According to hybrid DFT (HSE06), RbKCl4 (P-1) has a calculated VBM–CBM gap of 3.77 eV.